Calculated properties

* gas-phase reaction Ti(N(CH3)2)3Cp → Ti(CH3NCH2)(N(CH3)2)Cp + HN(CH3)2: optB88-vdW//PBE0-D3(BJ) (remark: the same calculation in ωB97M-V missed its lab check on main-group barriers; the saddle lies below the separated products) ΔH‡_298 (single step) 111.0 kJ mol⁻¹
* homogeneous gas reaction in which SiCl4 and AlI3 swap ligands to yield SiCl3I and AlClI2: CCSD(T)//ωB97X-D3(BJ) (remark: not checked against measurements; its basis overbinds saddles with such heavy atoms, so the barrier is probably too low) activation enthalpy ΔH‡ at 298 K for the singlet pathway from isolated reactants 78.6 kJ mol⁻¹
* amorphous SiO2 with 4.1 OH per nm², reaction O-[C3H9Si]* + InMe3 → O-InMe2* + [C3H9Si]Me (InMe3 = trimethylindium) at a full inhibitor layer of (dimethylamino)trimethylsilane (bound by SiMe3(NMe2) + H* → SiC3H9* + C2H7N; 2.8 per nm²), 1.45 nm² cell: ωB97M-V//r2SCAN+rVV10 (remark: not checked against measurements; one patch of a glass that a learned potential made; the slab has a lower form) saddle-point energy relative to the isolated reactants 1.52 eV, reaction barrier from the adsorbed state 2.23 eV, energy of the adsorbed products relative to the separated reactants -0.25 eV, net reaction energy with reactants and products at infinite separation -0.04 eV
* one Sn atom on free-standing monolayer 1H-WSe2 with O in place of one Se of the upper face, where it lands from above: r2SCAN+rVV10 (remark: this method missed its lab check) height relative to the layer mid-plane (negative below) 3.39 Å
* a-HfO2 surface, F surface density 6.7 nm⁻², reaction Hf* + 4 F* + 2 C2H6(g) → Hf vacancy + HfF2(C2H5)2(g) + 2 HF(g) at a top Hf atom (originally bonded to 5 F and 1 O), 1.19 nm² cell: HSE06-D3(BJ)//r2SCAN+rVV10 (remark: r2SCAN+rVV10 missed its lab check on which materials etch; one patch of a glass that a learned potential made; the surface is metastable, as it has a lower form) overall reaction energy per removed atom 8.60 eV
* SF4 adsorbed on bare Ru(0001), coverage 0.99 per nm², intact: r2SCAN+rVV10 (remark: at best metastable, as a reacted form is lower in r2SCAN+rVV10) net charge of the adsorbed species by Bader partitioning -0.80 e, Δφ upon adsorption 0.57 eV
* aqueous cleavage of the Si-Si bond of SiH-Si across the dimer of a nine-atom cage cut from Si(100) and capped with H (a cluster model of silicon) by F⁻, 3 further explicit waters, etchant at 1 mol/L, associative path: r2SCAN-D4/SMD//B3LYP-D4 (remark: this method missed its lab check) effective activation Gibbs energy at 25 °C (maximum rise above the lowest preceding minimum, reactants included) 79.6 kJ mol⁻¹, per-bond log10 TST rate (rate in s⁻¹) for 1 M etchant at T = 25 °C -1.2
* the gas-phase dissociative ionization e⁻ + Mo(tBu)F5 → MoF5⁺ + tBu + 2 e⁻: PBE0-D3(BJ)//ωB97X-D3(BJ) (remark: not checked against measurements) thermodynamic threshold (T = 0 K) 10.92 eV